natrite (Na2CO3), boron replacing carbon, site fraction 1/8; PET-OMat-S+D3(BJ) (machine-learned potential); substitution energy: -0.91 eV
In2AlN3 [P3m1], O substituting for N (site 6 of 6), 1 in 18; r2SCAN meta-GGA (remark: doubtful); substitution energy: -1.60 eV